{"formula": "Ni4 Ru8 Ti3 V1", "sg": "I4/mmm, no. 139", "xc": "optB86b-vdW", "remark": "doubtful: it includes the strain energy of another functional's geometry", "alloy formation enthalpy from the P4/mmm parent compounds VRu2Ni and TiRu2Ni [meV atom⁻¹]": -1.730}